DFT results

| formula | case | functional | remark | Δ(E_vac − E_VBM) relative to the bare film (bulk VBM, mean of the two faces) [eV] |
|---|---|---|---|---|
| free-standing (001) slab of tetragonal (P42/nmc) HfO2 with 6 cation layers | Miller indices referred to a 3.6 × 3.6 × 5.2 Å cell, 2 NH3 adsorbed per 25 Å² surface cell on each side | one-shot HSE06 on r2SCAN+rVV10 orbitals and geometries | not checked against measurements; it may have no barrier to the lower form; sensitive to the arrangement of H; only metastable | -3.67 |
| unsupported 6-cation-layer slab model of the (0001) surface of α-Ga2O3 (corundum, R-3c) | Miller indices referred to a 5.0 × 5.0 × 13.4 Å cell, 2 H2O adsorbed per 22 Å² surface cell on each side | one-shot HSE06 on r2SCAN+rVV10 orbitals and geometries | not checked against measurements; some molecules are loosely bound and turn easily; sensitive to the arrangement of H | 0.17 |
| freestanding (101)-oriented ZrO2 thin film 8 cation layers thick, cut from the ferroelectric orthorhombic Pca2_1 phase | polar axis along c, 2 O per surface replaced by 2 F each, per 37 Å² cell | one-shot HSE06 on r2SCAN+rVV10 orbitals and geometries | not checked against measurements; it may have no barrier to the lower form; only metastable | 2.24 |
| a free-standing (101) film of 5 cation layers cut from tetragonal (P42/nmc) Hf0.5Zr0.5O2 | indexed on a 3.6 × 3.6 × 5.2 Å cell, Hf and Zr in alternate planes, with 2 × (O replaced by NH) on each face per 45 Å² cell | one-shot HSE06 on r2SCAN+rVV10 orbitals and geometries | not checked against measurements; sensitive to the arrangement of H | -0.95 |
| freestanding (100)-oriented film of θ-phase Al2O3 (C2/m, 6 cation layers thick) | Miller indices referred to a 11.8 × 2.9 × 5.6 Å cell, 2×1 surface cell, 2 NH3 adsorbed per 33 Å² cell on each surface | one-shot HSE06 on r2SCAN+rVV10 orbitals and geometries | not checked against measurements; some molecules are loosely bound and turn easily; sensitive to the arrangement of H | -2.07 |